Computed values

Crystal & Case & Theory & N(E) within ~0.4 eV of E$_{F}$ [states/eV per atom] & Spin polarization near E$_{F}$ [%] & net spin magnetic moment per cell [μ_B] & Maximum spin magnetic moment on a single atom [μ_B] \\
\hline
beta-CoAl & manganese atom occupying an aluminum lattice site, 6.25% Mn substitution & SOGGA11 & 0.569 & 15.92 & 5.028 & 3.088 \\